formula & space group & case & method & remark & result \\
\hline
Li$_2$SrAsH(100) surface & Cmcm & 8.4 Å film & DFT-r2SCAN & - & VBM depth below vacuum 3.86 eV \\
CrFeSi(110) surface & F$\bar{4}$3m & 9.4 Å film & DFT-PBEsol & - & vacuum work function 4.72 eV \\
Sn2PtS6 & C2/m & sheet, 1 layer & optB88-vdW & - & calculated band gap E$_g$ 1.48 eV \\
TaPt2Ni & Pmmn & - & HSEsol+SOC & - & electronic density of states near the Fermi level (within about 0.2 eV) 0.346 states/eV per atom \\
Ag$_8$As & I4/mmm & Au$_{Ag}$ center (next to 10 Ag and 2 As), 1 in 24 & DFT-r2SCAN & - & electronic density of states near the Fermi level (within about 0.4 eV) 0.290 states/eV per atom \\
Cu$_2$Sb$_3$(10$\bar{1}$0) surface & R$\bar{3}$c & 8.1 Å film & MACE-MPA-0 (machine-learned potential) & doubtful: the cells may differ in a second way, such as a distortion that only some of them made, so their differences needn't come from the stated change & surface energy σ 0.41 J m-2 \\
ordered In$_{1.5}$Al$_{0.5}$NAs(010) surface & Cm & 7.3 Å film & DFT-r2SCAN & - & average nearest-neighbor distance 2.141 Å; slab thickness between the outermost nuclei 6.944 Å; shortest interatomic distance 1.818 Å \\
ordered Sn$_{0.5}$Si$_{0.1}$Ge$_{0.4}$ & Cm & - & optB88-vdW & doubtful: it includes the strain energy of another functional's geometry & heat of formation 0.08 eV per atom \\
IrCoPtAl(110) surface & P4mm & 3.9 Å film & DFT-HSE06 & - & vacuum work function 4.66 eV \\
Nb$_{13}$W$_3$ & Amm2 & neutral V$_{W}$ center (next to 7 Nb and 1 W), 32-atom cell, Nb-rich & PET-OMat-S (machine-learned potential) & - & defect formation energy 2.84 eV \\
CsAuSe$_3$(110) surface & C2/c & 11.0 Å film & TASK & - & electron affinity (EA) 2.96 eV \\
AlB$_2$P$_3$ & P3m1 & neutral Al$_{P}$ center (site 4 of 6), 36-atom cell & DFT-r2SCAN & - & calculated E$_{LUMO}$ − E$_{HOMO}$ 0.135 eV \\